First-principles data

| crystal | symmetry | case | method | remark | result |
|---|---|---|---|---|---|
| Pb₄CdS₃Se₂ | I4mm | - | TPSS | doubtful: it includes the strain energy of another functional's geometry | formation energy -0.6 eV per atom |
| antiferrodistortive SrTiO₃ | - | Cu at the Ti position (Cu_Ti), 1 in every 8 substituted | PET-OMat-S (machine-learned potential) | - | substitution energy 9.3 eV |
| RhPt₂Pd₈ | C2/m | (001) surface plane, 17.7 Å thin film | HSE06 | doubtful: it includes the strain energy of another functional's geometry | surface energy 1.8 J/m² |
| Mg₂HgSe₃ | Cc | - | LDA | - | computed smallest direct gap 0.997 eV |